## bcc Mo Σ3(111)[1-10] STGB (interstitial H at the boundary), one H atom per 0.17 nm² of boundary, pulled along its normal at 0 K with the lateral lattice held, 30-site bicrystal 4.5 Å across at its narrowest with boundaries 14 Å apart, strain counted from the clean bicrystal's length, tension positive
DFT (PBEsol) results
normal stress at 0% strain: -2.8 GPa
normal stress at 3% strain: 8.0 GPa
normal stress at 6% strain: 16.8 GPa
normal stress at 9% strain: 23.5 GPa
normal stress at 12% strain: 28.6 GPa
normal stress at 15% strain: 32.6 GPa

## a-InGaO (In:Ga = 3:1), O atom (neighbours In at 2.01 Å (which has 4 O), In at 2.13 Å (6 O), In at 2.23 Å (6 O); 2.6 Å from the defect) at an O vacancy (charge +1; the missing O was bonded to 4 In; nearest metals In at 2.2 Å, In at 2.3 Å, In at 2.3 Å, In at 2.4 Å and In at 3.6 Å)
HSE06 on r²SCAN geometries results
remark: not checked against measurements; a learned potential made the glass; it may ionize in a larger cell; this form is never the stable one in HSE06
¹⁷O isotropic hyperfine coupling constant: -42.8 MHz
¹⁷O hyperfine principal value (smallest in magnitude): -35.3 MHz
¹⁷O hyperfine principal value (intermediate in magnitude): -36.2 MHz
¹⁷O hyperfine coupling A_zz (largest-magnitude principal value): -56.8 MHz

## HCl adsorbed on Al/Sc-terminated Al3Sc(111) precovered with 8.6 Cl per nm², 1.16 nm² cell
rev-vdW-DF2 results
Cl–H bond distance in the adsorbate: 1.30 Å

## gas-phase dissociation ZnPh⁺ → Zn⁺ + Ph
ωB97M-V//ωB97X-D3(BJ) results
remark: not checked against measurements
ΔE_diss(0 K): 3.36 eV

## a-InGaZnO4 at a low density of 5.53 g/cm³, O atom (bonded to 2 In and 1 Ga; 2.97 Å from the defect) at interstitial H (charge -1; as a hydroxyl; nearest metals Zn at 2.6 Å, In at 2.8 Å, Ga at 2.9 Å, Ga at 2.9 Å and In at 3.1 Å)
LAK on r²SCAN geometries results
remark: such values missed their lab check; a learned potential made the glass; it may ionize in a larger cell; metals trap two of the electrons, and in HSE06 such forms are almost never as stable as charge +1
¹⁷O quadrupole coupling constant (C_Q): 4.46 MHz

## third transition state in the aqueous cleavage of the Si-O bond of Si(OSiH3)3-OH (a cluster model of SiO2) by HF with HCl, 3 further explicit waters, etchant at 1 mol/L, its parts already together, associative path; at this point: H transfer
ωB97M-V/SMD//B3LYP-D4 results
Wiberg bond order between the central Si and the leaving O: 0.63
IAO-derived charge of the silicon center: 1.93 e
IAO charge q(O) of the leaving atom: -0.77 e

## clean (110) surface of rutile-phase TiO2 following HCl adsorption to a coverage of 2.6 molecules/nm², 1.15 nm² cell
r²SCAN+rVV10 results
remark: sensitive to the slab's thickness
mean Bader charge per added chlorine atom bonded to 1 Ti: -0.57 e
mean Cl-Ti bond length for added Cl bonded to 1 Ti: 2.279 Å

## a-Al2O3 slab with 7.2 surface OH per nm², reaction [C4H10O3P]* + Mo(PhEt)2 → [C4H10O3P]Mo(PhEt)* + PhEt (Mo(PhEt)2 = bis(ethylbenzene)molybdenum) at a full inhibitor layer of butylphosphonic acid (bound by BuPO3H2 + OH* → PC4H10O3* + H2O; 5.4 per nm²), less one molecule per cell,, 1.11 nm² cell
optB88-vdW//r²SCAN+rVV10 results
remark: not checked against measurements; one patch of a glass that a learned potential made; the reference layer relaxed to a lower form; the separated products may be too high; the slab has a lower form
E(separated products) − E(separated reactants): 2.03 eV

## gaseous AlCpMe2, name: (cyclopentadienyl)dimethylaluminium
CCSD(T)//ωB97X-D3(BJ) results
remark: not checked against measurements
vertical ionization potential: 8.25 eV
adiabatic IE: 8.05 eV

## gas-phase reaction Mo(CO)5 + Si(OH)(OSiH3)3 → MoH(OSi(OSiH3)3)(CO)5, second reactant: a molecular model of a lone silanol; surface modeled: silica
PBE0-D3(BJ)//ωB97X-D3(BJ) results
remark: not checked against measurements
enthalpy of activation at 298 K (singlet pathway, from separated reactants): 70.1 kJ mol⁻¹

## unsupported 6-cation-layer ZrO2 (100) slab cleaved from the centrosymmetric orthorhombic Pbcn phase, indexed on a 5.0 × 5.6 × 5.2 Å cell, with 1 H2O taken up on each face per 29 Å² cell
r²SCAN+rVV10 results
remark: not checked against measurements; the Pbcn crystal isn't quite a minimum
mid-film cation–anion polar displacement (in-plane magnitude): 0.169 Å
out-of-plane cation–anion polar displacement magnitude δ_⊥ at the film center: 0.000 Å

## second intermediate in the aqueous cleavage of the Zr-N bond of ZrF3-NHZr(OH)3 (a cluster model of the oxidised surface of a nitride of Zr) by H2O2 (keeping its O-O bond), 3 further explicit waters, etchant at 1 mol/L, a path on which the metal first binds the new group; at this point: with the bond whole and a new group other than water on the metal
ωB97M-V/SMD//B3LYP-D4 results
Wiberg bond order between the central Zr and the leaving N: 0.40
IAO-derived charge of the zirconium center: 1.79 e
IAO charge q(N) of the leaving atom: -0.97 e